{"formula": "Ba₄Ge₂O", "sg": "P2₁/m", "xc": "r²SCAN", "density of states within about 0.4 eV of the Fermi level [states/eV per atom]": 0.289}
{"formula": "Bi2Si3O9", "sg": "P63/m", "case": "Ir substituting for Bi, 1 in 4", "xc": "optPBE-vdW", "substitution energy [eV]": 4.58}
{"formula": "Pd₄Sc₅Zn (110) surface", "sg": "P4/mmm", "case": "4.6 Å film", "xc": "PBEsol", "work function [eV]": 3.53}
{"formula": "Mg2Cd2HgS5", "sg": "Cm", "case": "(010) surface, 6.1 Å film", "xc": "rSCAN", "electron affinity [eV]": 3.80}
{"formula": "Au₄Ca₂O₇S", "sg": "P1", "case": "close pair", "xc": "SevenNet-0 (machine-learned potential)", "interaction energy of the pair (negative for attraction) [eV]": -0.330}
{"formula": "PuOF", "sg": "P4/nmm", "xc": "PBEsol", "remark": "doubtful: the result may have an error that comes from the set-up or the analysis", "largest spin moment on one atom [μB]": 4.298}
{"formula": "CoFePt₂ (010) surface", "sg": "Cm", "case": "4.0 Å film", "xc": "r²SCAN", "net moment [μB per atom]": 1.59}
{"formula": "Hf5SnSb2", "sg": "I4/mcm", "case": "(101) surface, 5.0 Å film", "xc": "HSE06", "remark": "doubtful: it includes the strain energy of another functional's geometry", "surface energy [J/m²]": 1.23}